Simulation summary

1. Co substituting for Si at the (112)[1-10] symmetric tilt grain boundary in C11b MoSi2, 1.22 solute atoms per nm²: PBEsol + Landauer transport (remark: the same calculation in r2SCAN missed its lab check on pure metals' clean boundaries; what a magnetic solute adds depends strongly on the functional; the functionals differ on the solute's moment; may not be converged; sensitive to the cell, as the crystal has few channels) specific resistance of the spin-up channel 139 fΩ m², spin-down RA product 44.6 fΩ m²
2. gas-phase dissociative ionization e⁻ + SiCpF → SiCp + F⁺ + 2 e⁻: CCSD(T)//ωB97X-D3(BJ) (remark: not checked against measurements) E_th (thermochemical, 0 K) 23.64 eV